First-principles data

Calculations on monoclinic ordered Au₄AgIn₀.₅Ga₀.₅ in C2/m, no. 12 with PET-MAD-S 1.6 (machine-learned potential) yield a Hill-averaged shear modulus GH of 13.48 GPa, a polycrystalline Young's modulus (Hill) of 38.74 GPa, a highest Γ-point phonon frequency of the simulation cell of 152.4 cm-1, a mixing energy relative to Au₄AgGa and Au₄AgIn in the Cmmm structure of 0.122 meV per atom, a Poisson's ratio from the Hill-averaged bulk and shear moduli of 0.437 and a longitudinal wave speed cL in a polycrystal of 2.803 km/s.

Calculations on trigonal CoFe₄Mn in P3m1, no. 156 with MEAM (force field) yield a Hill-averaged shear modulus GH of 50.02 GPa, a polycrystalline Young's modulus (Hill) of 137.1 GPa, a C11 of 244.4 GPa, a C12 of 150.2 GPa, a C13 of 126.6 GPa and a C33 of 291.6 GPa.

Calculations on LaRhGa in P-62m with PET-MAD-S 1.6 (machine-learned potential) yield a Hill-averaged shear modulus GH of 22.52 GPa, a polycrystalline Young's modulus (Hill) of 60.38 GPa, a C11 of 76.33 GPa, a C12 of 41.00 GPa, a C13 of 70.18 GPa and a C33 of 122.8 GPa.

With r2SCAN+D3(BJ), we obtain for triclinic AuN₂Se in P1̄, no. 2 a Hill-averaged shear modulus GH of 4.70 GPa, a polycrystalline Young's modulus (Hill) of 12.39 GPa and a Poisson's ratio from the Hill-averaged bulk and shear moduli of 0.319.

With MACE-MPA-0 (machine-learned potential), we obtain for Ca2YAu2AgIn3 in Amm2 a Hill-averaged shear modulus GH of 22.93 GPa, a polycrystalline Young's modulus (Hill) of 60.26 GPa, a Poisson's ratio from the Hill-averaged bulk and shear moduli of 0.314, a longitudinal wave speed cL in a polycrystal of 3.305 km/s, a polycrystalline transverse sound velocity of 1.720 km/s and a Debye temperature from elastic constants of 198.2 K.

With PET-OMAD-S (machine-learned potential), we obtain for monoclinic ordered CsK₀.₅Rb₀.₅Te₀.₅Se₂.₅ in Cm, no. 8 a Hill-averaged shear modulus GH of 8.52 GPa, a polycrystalline Young's modulus (Hill) of 21.60 GPa, a highest Γ-point phonon frequency of the simulation cell of 227.7 cm-1, a mixing energy relative to Cs₂KRbTe₆ and Cs₂KRbSe₆ in the Cm structure of -23.14 meV per atom, a Poisson's ratio from the Hill-averaged bulk and shear moduli of 0.267 and a longitudinal wave speed cL in a polycrystal of 2.451 km/s.

Calculations on monoclinic ordered W₀.₈Mo₀.₂S₁.₂Te₀.₈ in Cm, no. 8 with PET-MAD-S 1.6+D3(BJ) (machine-learned potential) yield a Hill-averaged shear modulus GH of 26.00 GPa, a polycrystalline Young's modulus (Hill) of 64.78 GPa and a Poisson's ratio from the Hill-averaged bulk and shear moduli of 0.246.

Calculations on Ga4AsP2Bi in P-42m with SG4 yield a Hill-averaged shear modulus GH of 36.20 GPa, a polycrystalline Young's modulus (Hill) of 91.82 GPa, a highest Γ-point phonon frequency of the simulation cell of 320.9 cm-1, a mixing energy relative to Ga₄As₃Bi and Ga₄P₃Bi in the P4̄3m structure of 2.778 meV per atom, a Poisson's ratio from the Hill-averaged bulk and shear moduli of 0.268 and a longitudinal wave speed cL in a polycrystal of 4.517 km/s.

Calculations on rhombohedral Cu₃Ca in R3̄m, no. 166 with PET-MAD-S 1.6 (machine-learned potential) yield a Hill-averaged shear modulus GH of 31.55 GPa, a polycrystalline Young's modulus (Hill) of 81.41 GPa, a C11 of 153.9 GPa, a C12 of 59.68 GPa, a C13 of 22.49 GPa and a C33 of 94.63 GPa.

With PET-OMat-S (machine-learned potential), we obtain for triclinic BiLa₄SbAsTe in P1̄, no. 2 a Hill-averaged shear modulus GH of 28.58 GPa, a polycrystalline Young's modulus (Hill) of 72.84 GPa, a highest Γ-point phonon frequency of the simulation cell of 143.9 cm-1, a mixing energy relative to La₄BiAs₂Te and La₄BiSb₂Te in the P1̄ structure of -4.360 meV per atom, a Poisson's ratio from the Hill-averaged bulk and shear moduli of 0.274 and a longitudinal wave speed cL in a polycrystal of 3.712 km/s.

Calculations on monoclinic CoNb₃Sb in P2₁/m, no. 11 with PET-OMat-S (machine-learned potential) yield a Hill-averaged shear modulus GH of 55.09 GPa, a polycrystalline Young's modulus (Hill) of 146.8 GPa, a highest Γ-point phonon frequency of the simulation cell of 344.5 cm-1, a Poisson's ratio from the Hill-averaged bulk and shear moduli of 0.332, a longitudinal wave speed cL in a polycrystal of 5.091 km/s and a polycrystalline transverse sound velocity of 2.551 km/s.

Calculations on triclinic ordered Sc₂Si₀.₅Ge₁.₅O₇ in P1, no. 1 with rigid-ion Morse (force field) yield a Hill-averaged shear modulus GH of 68.60 GPa, a polycrystalline Young's modulus (Hill) of 176.5 GPa, a highest Γ-point phonon frequency of the simulation cell of 1087 cm-1, a mixing energy relative to Sc₂Si₂O₇ and Sc₂Ge₂O₇ in the P21/c structure of 3.562 meV per atom, a Poisson's ratio from the Hill-averaged bulk and shear moduli of 0.287 and a longitudinal wave speed cL in a polycrystal of 7.569 km/s.

Calculations on tetragonal Pd₅Fe₃ in P4/mmm, no. 123 with EAM (force field) yield a Hill-averaged shear modulus GH of 55.48 GPa, a polycrystalline Young's modulus (Hill) of 151.1 GPa, a C11 of 277.2 GPa, a C12 of 117.3 GPa, a C13 of 162.2 GPa and a C33 of 203.3 GPa.

Calculations on trigonal PtNa₂C₆N₆ in P3̄1m, no. 162 with SevenNet-l3i5+D3(BJ) (machine-learned potential) yield a Hill-averaged shear modulus GH of 9.31 GPa, a polycrystalline Young's modulus (Hill) of 24.15 GPa, a C11 of 26.81 GPa, a C12 of 15.40 GPa, a C13 of 16.07 GPa and a C33 of 30.39 GPa.

With MACE-MPA-0 (machine-learned potential), we obtain for hexagonal In₂ZnIr in P6₃/mmc, no. 194 a Hill-averaged shear modulus GH of 30.94 GPa, a polycrystalline Young's modulus (Hill) of 84.74 GPa, a C11 of 149.0 GPa, a C12 of 102.5 GPa, a C13 of 63.07 GPa and a C33 of 218.5 GPa.

With PET-OMAD-S (machine-learned potential), we obtain for tetragonal AlScAgLiSe₄ in I4̄, no. 82 a Hill-averaged shear modulus GH of 11.58 GPa, a polycrystalline Young's modulus (Hill) of 31.92 GPa, a C11 of 55.53 GPa, a C12 of 40.06 GPa, a C13 of 37.18 GPa and a C33 of 53.92 GPa.